DFT results

crystal  system  functional  remark  result
low-density amorphous InGaZnO₄ (5.24 g/cm³)  O atom (bonded to 2 In and 1 Ga; 2.58 Å from the defect) at interstitial H (charge -1; as H on metal; nearest metals Ga at 1.6 Å, In at 2.0 Å, Ga at 2.9 Å, Ga at 3.1 Å and Ga at 3.1 Å)  DFT (r2SCAN)  such values missed their lab check; a learned potential made the glass; usually not the lowest form at this charge  C_Q (e²qQ/h) of ¹⁷O 5.41 MHz; EFG tensor asymmetry 0.55
amorphous 5:1:3 indium-gallium-zinc oxide  O atom (bonded to 2 In and 1 Ga; 3.18 Å from the defect) at an O vacancy (charge +2; the missing O was bonded to 1 In, 1 Ga and 2 Zn; nearest metals Zn at 2.0 Å, Zn at 2.3 Å, In at 2.6 Å, Ga at 2.9 Å and Ga at 3.2 Å)  HSE06 on r2SCAN geometries  such values missed their lab check; a learned potential made the glass; includes a lasting rearrangement of the glass  C_Q (e²qQ/h) of ¹⁷O 4.13 MHz
amorphous 2:1:1 indium-gallium-zinc oxide  O atom (bonded to 3 In and 1 Zn; 2.76 Å from the defect) at interstitial H (charge -1; as H on metal; nearest metals In at 1.8 Å, Ga at 2.6 Å, Zn at 2.7 Å, Zn at 2.7 Å and In at 2.7 Å)  HSE06 on r2SCAN geometries  such values missed their lab check; a learned potential made the glass; usually not the lowest form at this charge; includes a lasting rearrangement of the glass  C_Q (e²qQ/h) of ¹⁷O -2.59 MHz
amorphous 4:2:3 indium-gallium-zinc oxide  O atom (neighbours Ga at 1.93 Å (which has 3 O), In at 2.07 Å (4 O), In at 2.09 Å (5 O), Zn at 2.21 Å (5 O); 2.95 Å from the defect) at an O vacancy holding one H (charge +1; as H on metal; the missing O was bonded to 1 In, 1 Ga and 1 Zn; nearest metals Ga at 1.9 Å, Zn at 2.3 Å, In at 2.6 Å, Zn at 3.0 Å and In at 3.5 Å)  DFT (r2SCAN)  such values missed their lab check; a learned potential made the glass  C_Q (e²qQ/h) of ¹⁷O 3.45 MHz; EFG tensor asymmetry 0.41
amorphous 1:3:2 indium-gallium-zinc oxide  O atom (of a hydroxyl; neighbours Zn at 2.08 Å (which has 5 O), In at 2.27 Å (6 O), In at 2.32 Å (6 O); H at 0.971 Å; 0.97 Å from the defect) at interstitial H (charge +1; as a hydroxyl; nearest metals Zn at 2.4 Å, In at 2.5 Å, In at 2.8 Å, Ga at 2.9 Å and Zn at 2.9 Å)  LAK on r2SCAN geometries  such values missed their lab check; a learned potential made the glass  C_Q (e²qQ/h) of ¹⁷O -6.26 MHz; EFG tensor asymmetry 0.28
amorphous In-Ga-O with In:Ga = 3:1  O atom (bonded to 3 In and 1 Ga; 3.40 Å from the defect) at an O vacancy (charge +2; the missing O was bonded to 1 In and 2 Ga; nearest metals Ga at 2.1 Å, In at 2.3 Å, Ga at 2.8 Å, In at 3.4 Å and Ga at 3.4 Å)  HSE06 on r2SCAN geometries  such values missed their lab check; a learned potential made the glass; includes a lasting rearrangement of the glass  C_Q (e²qQ/h) of ¹⁷O -3.08 MHz
amorphous 1:3:6 indium-gallium-zinc oxide  O atom (bonded to 2 In, 1 Ga and 1 Zn at 1.95 to 2.24 Å), sample 4, generated by quenching, no defect introduced  r2SCAN with semicore states  such values missed their lab check; a learned potential made the glass  C_Q (e²qQ/h) of ¹⁷O 2.35 MHz
amorphous In-Zn-O with In:Zn = 1:2  O atom (bonded to 2 In and 2 Zn at 2.01 to 2.26 Å), sample 2, generated by quenching, no defect introduced  r2SCAN with semicore states  such values missed their lab check; a learned potential made the glass  C_Q (e²qQ/h) of ¹⁷O 2.20 MHz
amorphous In-Ga-Zn oxide (In:Ga:Zn = 3:1:2)  O atom (bonded to 3 In and 1 Zn; 3.05 Å from the defect) at an O vacancy holding two H (charge 0; as two H on metals; the missing O was bonded to 1 In, 1 Ga and 2 Zn; nearest metals Zn at 1.9 Å, Ga at 1.9 Å, Zn at 2.2 Å, In at 2.8 Å and Ga at 3.4 Å)  LAK on r2SCAN geometries  such values missed their lab check; a learned potential made the glass  C_Q (e²qQ/h) of ¹⁷O 3.80 MHz
amorphous 1:1:2 indium-gallium-zinc oxide  O atom (bonded to 2 In, 1 Ga and 1 Zn; 3.02 Å from the defect) at an O vacancy holding one H (charge +1; as H on metal; the missing O was bonded to 1 In, 1 Ga and 2 Zn; nearest metals In at 2.0 Å, Zn at 2.3 Å, Zn at 2.4 Å, Ga at 2.7 Å and Zn at 3.5 Å)  LAK on r2SCAN geometries  such values missed their lab check; a learned potential made the glass; includes a lasting rearrangement of the glass  C_Q (e²qQ/h) of ¹⁷O -3.57 MHz
amorphous Ga-Zn-O with Ga:Zn = 5:1  O atom (bonded to 3 Ga; 3.75 Å from the defect) at an O vacancy (charge +2; the missing O was bonded to 2 Ga and 1 Zn; nearest metals Ga at 2.0 Å, Zn at 2.4 Å, Ga at 2.9 Å, Ga at 3.0 Å and Ga at 3.1 Å)  DFT (r2SCAN)  such values missed their lab check; a learned potential made the glass; includes a lasting rearrangement of the glass  C_Q (e²qQ/h) of ¹⁷O 5.86 MHz; EFG tensor asymmetry 0.40
amorphous In-Ga-O with In:Ga = 1:5  O atom (neighbours Ga at 1.86 Å (which has 5 O), Ga at 1.91 Å (3 O), Ga at 1.95 Å (5 O); 2.29 Å from the defect) at an O vacancy holding one H (charge -1; as H on metal; the missing O was bonded to 3 Ga; nearest metals Ga at 1.9 Å, Ga at 2.0 Å, Ga at 2.6 Å, Ga at 3.2 Å and Ga at 3.4 Å)  LAK on r2SCAN geometries  such values missed their lab check; a learned potential made the glass; metals trap two of the electrons, and in HSE06 such forms are almost never as stable as charge +1  C_Q (e²qQ/h) of ¹⁷O 3.13 MHz; EFG tensor asymmetry 0.36